Calculated properties

formula & space group & case & theory & surface energy per unit area [J/m^2] \\
\hline
Mn$_2$CuZn(102) surface & No. 99 & - & r2SCAN meta-GGA & 1.57 \\
La3Ni4 & Cmcm & (021) surface, no spin & r2SCAN meta-GGA & 0.92 \\